Calculations on a Ruddlesden-Popper Sr5Ti4O13 supercell (2 f.u.) containing 1 La and 1 Na on the Sr sublattice (lowest-energy arrangement among those sampled, no residual stress, space group P1, a ≤ b on the ideal Ruddlesden-Popper lattice) with DFT-PBEsol (remark: the same calculation in PBEsol on the r2SCAN+rVV10 structure missed its lab check; its symmetry isn't settled) yield an ion-clamped dielectric constant in the a direction of 5.75, a high-frequency dielectric constant along b of 5.74 and a high-frequency dielectric constant along c of 5.33. Calculations on an In atom (neighbours O at 2.09, 2.10, 2.12, 2.17 and 2.25 Å; nearest metal Ga at 3.03 Å; 2.55 Å from the defect) at an O vacancy (charge +2; the missing O was bonded to 3 In; nearest metals In at 2.3 Å, In at 2.6 Å, Ga at 2.9 Å, In at 3.3 Å and Ga at 3.4 Å) in amorphous ternary oxide containing indium and gallium in a mole ratio of 2 to 1 with HSE06 on r²SCAN geometries (remark: such values missed their lab check, which had only other elements; a learned potential made the glass) yield a ¹¹⁵In NMR quadrupolar coupling parameter C_Q of 229 MHz and an asymmetry η_Q of the quadrupole coupling tensor of 0.56. Calculations on an ordered substitutional alloy with Ge occupying 1/8 of the In sites in InP (F-43m) (cell formula In7GeP8, SG F-43m, charge 0, shear plane (111), shear direction [11-2], other σ_ij = 0) with DFT (r2SCAN) yield a length of the most stretched In–P bond at 0% shear strain of 2.573 angstrom, a length of the most stretched In–P bond at 1.4% shear strain of 2.574 angstrom, a length of the most stretched In–P bond at 3.5% shear strain of 2.575 angstrom, a length of the most stretched In–P bond at 7% shear strain of 2.574 angstrom, a length of the most stretched In–P bond at 10.5% shear strain of 2.567 angstrom and a length of the most stretched In–P bond at 14% shear strain of 2.565 angstrom. Calculations on a C vacancy near the interface of SiO2 on the polar faces of 4H-SiC (model 3) (0.7 Å into the 4H-SiC from interface 2, the C face, (000-1), of 4H-SiC against SiO2, at a site bonded to 4 Si) with hybrid DFT (HSE06) (remark: one site in one model; the defect moves or rebonds away from this site; includes a wider rearrangement of the stack; not converged with the cell's size; this method missed its lab check) yield a Hubbard U of the defect level, U_eff, with q = +1 as the middle charge state of -3.57 eV. With transition-state theory on PBEsol with r²SCAN+rVV10's prefactor, we obtain for the isolated Ni adatom on Ag(111) at an A step (square microfacet) (remark: the same calculation in r2SCAN+rVV10 missed its lab check on barriers; functionals disagree on its spin) a terrace hopping rate per path at 25 °C of 8.1e+10 s⁻¹. With hybrid DFT (HSE06), we obtain for Ni on the Pt site with a neighbouring Se vacancy in a free-standing 1T-PtSe2 monolayer (remark: depends on the cell's size; a hybrid suits the metal reservoir poorly; not checked against measurements) a formation energy when neutral (from fcc Ni, fcc Pt and solid Se) of 2.40 eV. With r²SCAN+rVV10 on rescaled r²SCAN geometries, we obtain for an interstitial N atom (N_i) in IrO2 (P4_2/mnm) (minimum-energy N_O kick-out configuration, N adjacent to 1 O, O host atoms displaced from lattice sites, N delivered from NH3 with release of H2) (remark: not checked against measurements) a solution energy E_sol excluding zero-point energy of 4.90 eV and a dissolution energy with r2SCAN zero-point correction of 4.52 eV. Calculations on interstitial H in amorphous In-Ga-Zn oxide (In:Ga:Zn = 1:2:1) (171-atom sample no. 8) with r²SCAN + transition-state theory (remark: a learned potential made the glass; the activation energy is too high, to judge by measurements) yield a diffusion activation energy of the defect (charge state +1, 100–400 °C) of 1.39 eV and a log10 of the pre-exponential factor of the diffusion coefficient in cm²/s, q = +1, from 100 to 400 °C of -1.2. Calculations on the Y-Al pair (Y_Hf–Al_Hf) in ferroelectric orthorhombic HfO2 (charge -1, spin 1/2, about C1 symmetry, nucleus: O with 2 Hf at 2.05 to 2.09 Å and 1 Y at 2.13 Å, 2.93 Å from the atom with the most spin) with PBEsol on HSE06 geometries (remark: this charge is never the stable one; the electron may be partly the host's own; the sign means little, as η is near 1) yield a ¹⁷O nuclear quadrupole coupling e²Qq/h of 1.51 MHz. With DD-PBE0 on HSE06 geometries, we obtain for the H-B pair (H_i–B_Mg) in MgO (charge +1, spin 1/2, about Cs symmetry, nucleus: Mg with 6 O at 2.03 to 2.12 Å and 1 B at 2.52 Å, 2.52 Å from the atom with the most spin, mean of 2 alike) (remark: this charge is never the stable one; the isotropic part lacks core polarization) an isotropic hyperfine constant a(²⁵Mg) of -1.52 MHz and an axial component b of the ²⁵Mg hyperfine tensor (A_∥ = A_iso + 2b) of -0.14 MHz. With LC-ωPBE-D3(BJ)/SMD//B3LYP-D4 with no outer waters, we obtain for the aqueous conversion of [Zr(C2H4NO2)(OH)2(H2O)3]⁺ (pentagonal bipyramidal, singlet, ligand bound by 1 amine N and 1 carboxyl O) to [Zr(C2H5NO2)(OH)3(H2O)2]⁺ (octahedral, singlet, ligand bound by 1 carboxyl O, protonated at amine N) (balanced by liquid water; ligand, in any protonation state: glycinate) (remark: not checked against measurements) a ΔG° at 25 °C of 0.4 kJ/mol. Calculations on the third transition state in the aqueous oxidation of the Si-H bond of SiH(SiH3)(OH)-H (a cluster model of silicon) by peracetic acid (3 further explicit waters, etchant at 1 mol/L, multistep oxidation; at this point: H-O forms, Si-H breaks, O-O breaks and 3 H transfers) with B3LYP-D4/C-PCM yield a Si–H distance to the leaving group of 1.590 angstrom and an imaginary-mode frequency ν_i (magnitude) of 590 cm⁻¹. With LAK on r²SCAN geometries, we obtain for an In atom (neighbours O at 2.07, 2.09, 2.10, 2.11 and 2.33 Å; nearest metal Ga at 2.99 Å; 2.66 Å from the defect) at interstitial H (charge +1; as a hydroxyl; nearest metals Ga at 2.3 Å, In at 2.4 Å, Ga at 2.5 Å, In at 2.7 Å and Ga at 2.8 Å) in amorphous ternary oxide containing indium and gallium in a mole ratio of 1 to 5 (remark: such values missed their lab check, which had only other elements; a learned potential made the glass) a ¹¹⁵In NMR quadrupolar coupling parameter C_Q of 217 MHz and an asymmetry η_Q of the quadrupole coupling tensor of 0.32. With r²SCAN+rVV10//rev-vdW-DF2, we obtain for Al/Ru-terminated RuAl(110) with adsorbed cyclo-CH2CH2CH2CH2CH2 (remark: the same calculation in rev-vdW-DF2 missed its lab check; the slab's lower magnetic state isn't used) a ΔE_ads (negative for stable adsorption) of -0.82 eV and an energy of formation from CH4(g) and H2(g) of 3.11 eV. Calculations on the reaction RuO(cymene)* → RuO* + cymene* on Ru(10-11) (cymene: p-cymene) with harmonic transition-state theory on optB88-vdW//rev-vdW-DF2 (remark: the same calculation in rev-vdW-DF2 missed its lab check on barriers; an adsorbate's ring lies on the surface, and has nearly left its metal; the barrier may be far too high, as the path may not begin at the reactant's lowest pose) yield a log10 of the forward rate constant in s⁻¹ at 200 °C of 5.3, a log10 of the forward rate constant in s⁻¹ at 300 °C of 6.7 and a log10 of the forward rate constant in s⁻¹ at 400 °C of 7.7. With PBEsol + harmonic transition-state theory on rescaled r²SCAN geometries and vibrations, we obtain for diffusion of interstitial I in TiSi2 (Fddd) (I2 gas at 1 bar, dilute solution assumed and compound formation excluded, fastest-direction component, along [001] with a the short axis and c the long axis, host Si pushed off its site and replaced by I in the equilibrium geometry) (remark: not checked against measurements; the small cell strains the interstitial, raising its energy; the small cell strains the saddle, raising its energy; one saddle of the network is mostly a move of host atoms, with an assumed prefactor; one hop wasn't confirmed by a DFT saddle, so a barrier may be higher) a log10 permeability in atoms/(m·s) at 100 °C of -83.1, a log10 permeability in atoms/(m·s) at 400 °C of -38.3 and a log10 permeability in atoms/(m·s) at 800 °C of -17.5. Calculations on gaseous PEt (name: ethylphosphorus) with G0W0@ωB97X-D3(BJ)//ωB97X-D3(BJ) (remark: not checked against measurements) yield a binding energy of occupied level 13, counted from the highest, with levels of like energy grouped of 24.7 eV. With r²SCAN on r²SCAN+rVV10 geometries, we obtain for an isolated slab of 6 cation layers cut parallel to the (100) plane of β-Ga2O3 (space group C2/m) (indexed on a 12.2 × 3.0 × 5.8 Å cell, 2×1 supercell, clean, 1 Al substituting for Ga per 35 Å² cell in the outermost cation layer) (remark: the same calculation in r2SCAN+rVV10 missed its lab check) a solute segregation energy E_segr from the film's mid-thickness (negative for favourable segregation) of 0.179 eV per Al. Calculations on an interstitial Fe atom (Fe_i) in Al3InP4 (P-43m) (chemically ordered alloy) with hybrid DFT (HSE06) (remark: a lower state may be missing; this method missed its lab check) yield a maximum stable charge state of 2 e and a lowest stable charge state of 0.00 e. With r²SCAN on r²SCAN+rVV10 geometries, we obtain for a Ta atom (in C12H29N3Ta; bonded to 3 N, and to Si of the surface) of reacted Ta(NtBu)(NEt2)3 (split into C12H29N3Ta (on Si) and C4H10N (on Si)) on clean Si(100)-p(2×2) surface with asymmetric dimers (at a coverage of 0.42/nm²) (remark: other products may be lower; less sure, as electrons probably drifted into a level that the hole pulls down) a Bader atomic charge q(Ta) in the core-hole final state, hole charge counted of 1.57 e and an extra electrons in the adsorbate's Bader volumes with the core hole relative to the ground state (overestimate of charge transfer) of 0.81. With RPBE, we obtain for an interstitial Br atom (Br_i) in Ni (Fm-3m) (ferromagnetic, energetically preferred site, 6-fold Ni coordination of Br, relaxed Ni host) a shortest Br-Ni interatomic distance of 2.10 angstrom and a Br–vacancy distance (vacancy on the nearest ideal Ni site) of 1.10 angstrom. With DFT (r2SCAN), we obtain for a pair of N atoms occupying interstitial sites in Co (Fm-3m) (supercell: 108 sites, separation: 2.61 Å, shared host neighbors: 2, Co neighbors of each N: 6) an excess relaxation volume of the pair over the two separated defects combined of -0.5 Å³, a maximum host-atom displacement of 0.16 angstrom, a Bader charge on N of -1.18 e and a shortest N-Co interatomic distance of 1.85 angstrom. With r²SCAN+rVV10 with HSE06 band edges, we obtain for interstitial Li in zinc-blende CdTe (F-43m) (with the pure elements as reservoirs) (remark: a lower state may be missing; not checked against measurements) a formation energy ΔE_f with the Fermi level at the center of the bandgap of -1.21 eV and a favoured charge state with the Fermi energy at the middle of the band gap of 1 e. Calculations on Al(N(CH3)2)Br2* ⟶ AlBr2* + N(CH3)2* over the Al termination of D023-type ZrAl3(110) with harmonic transition-state theory on r²SCAN+rVV10//rev-vdW-DF2 (remark: the same calculation in rev-vdW-DF2 missed its lab check on barriers) yield a log10 of the forward rate constant in s⁻¹ at 200 °C of 4.4, a log10 of the forward rate constant in s⁻¹ at 300 °C of 6.0, a log10 of the forward rate constant in s⁻¹ at 400 °C of 7.2, a log10 of the reverse rate constant in s⁻¹ at 300 °C, per site at unit coverages of 5.6 and a log10 of the probability of reaction per surface impingement from the gas at 300 °C of 0.0. Calculations on gaseous AlCl(NHtBu) (name: (tert-butylamido)chloroaluminium) with binary-encounter-Bethe (BEB) theory on G0W0 levels//ωB97X-D3(BJ) (remark: not checked against measurements) yield a total electron impact ionisation cross-section at 10 eV of 0.368 Å², a total electron impact ionisation cross-section at 12 eV of 1.01 Å², a total electron impact ionisation cross-section at 15 eV of 3.36 Å², a total electron impact ionisation cross-section at 20 eV of 8.22 Å², a total electron impact ionisation cross-section at 30 eV of 14.9 Å² and a total electron impact ionisation cross-section at 50 eV of 19.9 Å². Calculations on a Ga atom (neighbours O at 1.81, 1.84, 1.86 and 1.87 Å; nearest metal Ga at 2.93 Å; 7.22 Å from the defect) at an O vacancy holding one H (charge 0; as H on metal; the missing O was bonded to 4 Ga; nearest metals Ga at 1.7 Å, Ga at 2.0 Å, Ga at 2.1 Å, Ga at 2.1 Å and Ga at 3.3 Å) in amorphous In-Ga oxide (In:Ga = 1:2) with HSE06 on r²SCAN geometries (remark: not checked against measurements; a learned potential made the glass; this method's Ga and In couplings were 30 to 70% too small in two measured radicals; the isotropic part lacks core polarization; this form is never the stable one in HSE06) yield an isotropic average Tr(A)/3 of the ⁶⁹Ga hyperfine tensor of 46.7 MHz, a smallest-magnitude principal value of the ⁶⁹Ga hyperfine tensor of 44.1 MHz, a principal ⁶⁹Ga HFCC (middle in magnitude) of 44.3 MHz and a largest-magnitude principal value of the ⁶⁹Ga hyperfine tensor of 51.8 MHz. With r²SCAN+rVV10, we obtain for antipolar orthorhombic Pbca HfO2 with a beryllium cation fraction of 3.12% and a compensating oxygen-vacancy concentration of 1.56% of O sites (epitaxially strained to the (111) plane of the polar phase at -2% biaxial strain, in its own lowest-energy orientation, single Hf31BeO63 SQS) (remark: not checked against measurements) a smallest of the three pseudocubic lattice parameters of 4.971 angstrom, a middle pseudocubic lattice parameter of 4.997 angstrom and a longest pseudocubic axis of 5.182 angstrom. Calculations on Mg on Si's site next to P on Si's site in 4H-SiC (P63mc) (4H polytype, charge -1, C1 symmetry, local vibrational mode: the 2nd highest of 2, mostly of atoms other than the defect's P, in a phonon gap) with HSE06 at r²SCAN's lattice (remark: its lab check passed, but had no case like this) yield a harmonic wavenumber of 677 cm⁻¹. Calculations on the reaction Al-N-H* + BCl3 → Al-N-BCl2* + HCl (next cycle's ligand exchange; following N-H* + AlMe3 → N-AlMe2* + CH4 and then N-AlMe2* + NH3 → N-AlMe(NH2)* + CH4 and then N-AlMe(NH2)* + NH3 → N-Al(NH2)2* + CH4; the grafted Al is bonded to one N and two NH2 of the surface) on β-phase Si3N4(0001) at coverages of 6.0 NH2 nm⁻² and 6.0 NH nm⁻² (periodic cell with a 1.50 nm² cross section) with r²SCAN+rVV10 (remark: not checked against measurements) yield an energy of adsorption of the unreacted species (exothermic taken as negative) of -2.12 eV, a reaction energy with reactants and products at infinite separation of -0.84 eV, an E(separated products) − E(separated reactants) at the best site found of -0.93 eV, a relative energy of the adsorbed product state before desorption (separated reactants = 0) of -1.42 eV and an E_des of the gas-phase product of 0.58 eV. With r²SCAN-D4/SMD//B3LYP-D4, we obtain for H2SO5 oxidation of the Ge–Ge linkage of Ge(GeH3)3-GeH3 (a molecular model of germanium) in water (3 extra explicit H2O, preassociated etchant at 1 mol/L, concerted oxidation) (remark: this method missed its lab check; the change with temperature is unreliable; another saddle is lower in this method; ωB97M-V's barriers for Ge and SiGe are far above those from measured etch rates) a log10 of the Eyring rate constant per bond (s⁻¹) at 80 °C and 1 M preassociated etchant of -2.7 and a log10 of the Eyring rate constant per bond (s⁻¹) at 130 °C and 1 M preassociated etchant of -1.9. Calculations on the reactant complex of the gas-phase abstraction Sc(Me-amd)Cp2 + H → Sc(CH3NC(CH2)NCH3)Cp2 + H2 (doublet; Me-amd: N,N'-dimethylacetamidinate) with ωB97X-D3(BJ) yield an entropy relative to the separated reactants at 298 K and 1 bar of -61.6 J/(mol K), an overall charge on the first reactant's atoms by Hirshfeld (stockholder) partitioning of -0.01 e and an α minus β electron population on the first reactant's atoms of 0.01. With binary-encounter-Bethe (BEB) theory on G0W0 levels//ωB97X-D3(BJ), we obtain for gaseous SnCl3(NH2) (name: amidotrichlorotin) (remark: not checked against measurements) a Maxwellian electron-impact ionization rate coefficient at T_e = 2 eV of 2.6e-16 m³/s, a Maxwellian electron-impact ionization rate coefficient at T_e = 3 eV of 2.7e-15 m³/s, a Maxwellian electron-impact ionization rate coefficient at T_e = 5 eV of 2e-14 m³/s and a Maxwellian electron-impact ionization rate coefficient at T_e = 10 eV of 1.1e-13 m³/s.